Calculated properties

[r²SCAN] amorphous In-Ga-Zn oxide (In:Ga:Zn = 2:1:3), O atom (bonded to 1 Ga and 3 Zn; 3.50 Å from the defect) at interstitial H (charge -1; as H on metal; nearest metals Zn at 1.6 Å, In at 1.9 Å, Zn at 2.4 Å, Zn at 2.5 Å and Ga at 2.9 Å) (remark: not checked against measurements; a learned potential made the glass; usually not the lowest form at this charge; without the cell's charged background, about 0.2 eV higher per unit of positive charge; with the core hole its sign may differ): initial-state oxygen 1s core-electron binding energy minus its mean value in the film without defects = 0.16 eV, initial-state O 1s core-level binding energy shift relative to the same atom in the defect-free structure = -0.12 eV
[RPBE//rev-vdW-DF2] reaction Ru(cyclo[CH2CHCHCHCHCH])* → Ru* + cyclo[CH2CHCHCHCHCH]* on Ru/Si-terminated CsCl-type RuSi(110) precovered with 14.4 Si per nm², slab area 0.97 × 10⁻¹⁴ cm² per cell (remark: only an estimate, as no saddle converged): barrier height from the adsorbed reactant to the transition state = 2.09 eV, reverse reaction barrier with respect to separately adsorbed products = 1.73 eV, TS energy shift, covered minus clean surface, gas-referenced = -1.28 eV
[r²SCAN+rVV10//rev-vdW-DF2] reaction Co(iPr-amd)2(g) + CH3CH(CH3)OH(g) → Co(s) + 2 HiPr-amd(g) + CH3C(CH3)O(g), HiPr-amd: N,N'-diisopropylacetamidine, iPr-amd: N,N'-diisopropylacetamidinate (remark: this method missed its lab check, putting depositions too far uphill): electronic energy change of the reaction, ΔE = -0.51 eV, Gibbs free energy change at 200 °C for gaseous reactants and products each at 1 bar = -1.60 eV, Gibbs free energy change at 300 °C for gaseous reactants and products each at 1 bar = -1.81 eV, Gibbs free energy change at 400 °C for gaseous reactants and products each at 1 bar = -2.02 eV
[r²SCAN+rVV10] (10-10) surface of α-quartz SiO2 bearing 7.6 vicinal silanols per nm², band of the umbrella of CH3 bonded to Si (3 modes per cell) at the reacting site after the step O-H* + SiMe3(NMe2) → O-SiMe3* + HNMe2, computational cell 1.3 nm² in area (remark: such values missed their lab check in r2SCAN+rVV10; the product may have lower forms): harmonic freq. (intensity-weighted avg.) = 1270 cm^-1, harmonic wavenumber with deuterium substituted for hydrogen = 1013 cm^-1
[ωB97X-D3(BJ)] pre-reaction complex of the gas-phase ligand exchange ScHCl2 + AlH3 → ScH2Cl + AlH2Cl, singlet state: Sc–Cl distance (bond broken in the reaction) = 2.27 Å, Mayer bond order of the Sc–Cl bond broken in the reaction = 1.10, Al–H distance (bond broken in the reaction) = 1.72 Å, Mayer bond order of the Al–H bond broken in the reaction = 0.48, distance between the Sc and H atoms that become bonded in the reaction = 1.95 Å, Sc-H Mayer bond order (bond formed by the reaction) = 0.47
[HSE06 on r²SCAN geometries] amorphous indium gallium zinc oxide with an atomic ratio of In:Ga:Zn = 4:2:3, H atom (neighbours Zn at 1.58 Å (which has 3 O), In at 2.01 Å (5 O); nearest O at 2.60 and 2.69 Å) at interstitial H (charge -1; as H on metal; nearest metals Zn at 1.6 Å, In at 2.0 Å, Zn at 2.7 Å, Zn at 2.8 Å and Zn at 3.1 Å) (remark: such values missed their lab check, which had only other elements; a learned potential made the glass; usually not the lowest form at this charge; includes a lasting rearrangement of the glass): ²H quadrupolar coupling constant (C_Q) = 0.070 MHz, electric field gradient asymmetry parameter = 0.34
[r²SCAN] a regular Si-O bond near the interface of HfSiO4 on Si(001), 0.1 Å into the Si from interface 1, the upper (001) face of Si against HfSiO4, total charge 0, reaction: among the atoms of Si-O + H2O, a step that breaks O-H and forms Si-O and O-H (remark: one path at one site in one model; not checked against measurements): relative energy of the initial state (zero: separated neutral site and H2O gas molecule) = -0.28 eV, final-state energy relative to the isolated neutral site and gas-phase H2O = 0.94 eV
[r²SCAN+rVV10] Rh_6 cluster on the bare (0001) surface of hexagonal La2O3, most stable configuration found, no reaction with the surface (remark: this method missed its lab check): cluster binding energy per atom vs. separated adatoms on the surface (positive = bound) = 1.47 eV, adatom detachment energy (one atom, final state an isolated adatom) = 2.21 eV, excess energy per atom relative to the bulk metal = 1.91 eV, binding energy per atom relative to free atoms (positive = bound) = 3.88 eV, E_frag (4 + 2 atoms, fragments adsorbed) = 3.42 eV, E_frag (3 + 3 atoms, fragments adsorbed) = 3.55 eV
[r²SCAN on r²SCAN+rVV10 geometries] TiN(111), with a full layer of NH in the places of the next N, surface N atom (bonded to 3 Ti, and to Zr of the adsorbate; level with the adsorbate-free surface's top heavy atom) beside the adsorbed product of the step N-H* + ZrCl4 → N-ZrCl3* + HCl, coverage 1.08 per nm² (remark: an idealized termination; the product may have lower forms): ground-state q_Bader(N) = -1.55 e, q_Bader(N) with the core hole (hole charge included) = -1.35 e
[B3LYP-D4/C-PCM] IM3 for H₂O attack on the Si-O bond of SiF3-OSi(OH)3 (SiO2 cluster model) in aqueous solution, 1 further explicit water, in pure water, associative path; at this point: adduct: length of the Si–O bond to the leaving group = 1.885 Å
[r²SCAN] monoclinic HfO2 (P21/c), Sn on Hf's site next to Ta on Hf's site, net spin 1 μB at charge 0 and 0 μB at charge -1 (remark: one charge is never the lowest (negative U); the host also self-traps holes; such energies were too low in their lab check): vertical transition energy for radiative hole capture, initial charge state -1 = 2.33 eV, vertical photoionisation energy for hole release from charge state 0 = 4.41 eV
[ωB97M-V//ωB97X-D3(BJ)] gas-phase dissociation S(OiPr)2 → S(OiPr) + OiPr (remark: not checked against measurements): BDE(0 K) = 2.78 eV
[HSE] monoclinic zirconium(IV) oxide, nearest-neighbor Ge(Zr)–Si(Zr) pair, charge +1, spin 1/2, about C1 symmetry, nucleus: Zr with 7 O at 2.00 to 2.44 Å, 2.12 Å from the atom with the most spin (remark: the isotropic part is numerically unsure by about 3 MHz; the isotropic part lacks core polarization): zirconium-91 principal hyperfine coupling (smallest in magnitude) = 11.4 MHz, A(⁹¹Zr) principal value (middle in magnitude) = 12.4 MHz, largest-magnitude principal value of the ⁹¹Zr hyperfine tensor = 14.2 MHz
[RPBE//r²SCAN+rVV10] (10-10) surface of β-Si3N4 terminated by NH2 (4.5 nm⁻²) and NH (4.5 nm⁻²), etch step (*N)2SiF2 + HF(g) + H2O(g) → (*N)SiF3 + *NH + H2O(g) (HF breaking the Si-N back bond, with H2O as the proton's relay; once the site has reacted with 1 HF), simulation box with 1.32 nm² in-plane area (remark: not checked against measurements; other bonds change too): reaction energy from separated reactants to separated products at the most favorable site found = -0.79 eV
[GGA-PBEsol] Ir(111) with no preadsorbed species, band of the rock of CH3 bonded to Si (mixed with the antisymmetric Si-C stretch of CH3 bonded to Si; the 2nd highest in wavenumber of 3 such; 2 modes per cell) at the reacting site before the step SiMe3* → SiMe2* + Me* (earlier: SiMe3(NMe2) dissociates at its bond to NMe2), computational cell 1.0 nm² in area (remark: not checked against measurements): IR intensity per cell with the field normal to the surface = 0.1 km/mol
[HSE] wurtzite AlN (P63mc), Li on Al's site next to Si on Al's site, in its lowest form at each charge (remark: not checked against measurements): formation energy relative to the unstrained crystal at -1.5% hydrostatic volume strain, charge -1, Fermi energy at the valence band edge = -16 meV, formation energy relative to the unstrained crystal at +1.5% hydrostatic volume strain, charge -1, Fermi energy at the valence band edge = 7 meV, E_form(ε_biax = -2%) − E_form(ε_biax = 0), (001) plane, q = -1, E_F = E_V = 168 meV, E_form(ε_biax = +2%) − E_form(ε_biax = 0), (001) plane, q = -1, E_F = E_V = -248 meV, strain-induced shift in formation energy for the lowest-energy defect orientation, uniaxial stress along [100], -1% strain, q = -1, E_F = E_VBM = 30 meV, strain-induced shift in formation energy for the lowest-energy defect orientation, uniaxial stress along [100], +1% strain, q = -1, E_F = E_VBM = -56 meV
[LAK ΔSCF on r²SCAN geometries] amorphous Al2O3 between TaN(001) electrodes with 4.8 more O per nm², O atom (bonded to 3 Al at 1.75 to 1.80 Å; 2.6 Å from the defect's centre; 4.3 Å into the amorphous Al2O3 from the electrode's outer plane) at interstitial F (2.0 Å into the amorphous Al2O3 from the electrode's outer plane) in a stack (remark: atoms' shifts narrowly missed their lab check; one small model of the interface; the stack has a lower, rebuilt form; the oxide's binding energies are probably too high): Fermi-level-referenced O 1s binding energy (calibrated with one measured line) = 532.80 eV
[RPBE//rev-vdW-DF2] reaction H2O* + Cl* → HCl* + OH* on Al-terminated D023-ZrAl3(110) (remark: not checked against measurements): reaction energy E_rxn, non-interacting separate adsorbates = 0.46 eV
[HSE06//r²SCAN+rVV10] initially bare 4H-SiC(11-20) after adsorption of 7.5 S per nm², reaction H2S(g) → S(surface) + H2(g), periodic surface cell, 1.07 nm² in area (remark: r2SCAN+rVV10 missed its lab check on metals): avg. reaction energy, zero to current coverage = -1.10 eV
[LC-ωPBE-D3(BJ)/SMD//B3LYP-D4] Si-H bond of Si(SiH3)2(OH)-H, a model cluster for silicon, oxidized by aqueous H2O2 in the presence of NH3, +3 explicit H2O, [preassociated etchant] = 1 M, stepwise oxidation (remark: this method missed its lab check): relative Gibbs energy of the pre-reactive complex (25 °C, separated reactants as zero) = 16.6 kJ/mol, G_rel of the Si–O bond-forming, H-transfer transition state TS1 (25 °C, zero at separated reactants) = 36.3 kJ/mol, Gibbs free energy change for forming the intermediate adduct from the separated reactants at 25 °C = 30.0 kJ/mol, Gibbs free energy of TS2 (H–O bond formation, Si–H and O–O bond cleavage) relative to the separated reactants at 25 °C = 121.0 kJ/mol, ΔG of the product complex vs. separated reactants (25 °C) = -418.5 kJ/mol
[TASK on r²SCAN geometries] BAs (F-43m) with Te on 1.56% of the As sites (5.7×10²⁰ cm⁻³), periodic array of neutral dopants, at the undoped r2SCAN lattice, no spin-orbit coupling (remark: not checked against measurements): E_F − E_C = 0.198 eV
[r²SCAN+rVV10] (OH + H)/Si0.5Ge0.5(100) (one Si–OH and one Ge–H per dimer, alternate sides of the row), etch step (*Ge)(*GeH)(*Si)Si(OH) + H2O(g) + H2O(g) → (*Ge)(*Si)Si(OH)2 + *GeH2 + H2O(g) (H2O breaking the Si-Ge dimer bond, with a second H2O as the proton's relay), initial d(Si–O) = 1.66 Å, d(Si–Si) = 2.36 Å, d(Si–Ge) = 2.40 and 2.46 Å at the reacting Si, 2.46 Å bond cleaved, 1.22 nm² supercell (remark: one random arrangement of the alloy): ZPVE correction to ΔE_coads of the two molecules in the pre-reaction state = 0.20 eV
[RPBE//rev-vdW-DF2] reaction Rh(acac)(CO)2* + H* → Rh(CO)2* + Hacac* on Rh(100), Hacac: acetylacetone (enol), acac: acetylacetonate (remark: this method puts whole depositions too far uphill): reaction energy E_rxn, non-interacting separate adsorbates = -0.11 eV
[DD-r²SCAN] zinc blende gallium monophosphide (F-43m), nearest-neighbor Mg(Ga)–O(P) pair, most stable geometry for each charge state (remark: not checked against measurements): lowest eigenvalue of the elastic dipole tensor in charge state 0 (positive for lattice expansion) = -8.0 eV, intermediate principal elastic dipole component, charge 0 (sign convention: positive = expansive) = -8.0 eV, largest eigenvalue of the defect force-dipole tensor at charge 0 (positive when the defect expands the lattice) = -6.2 eV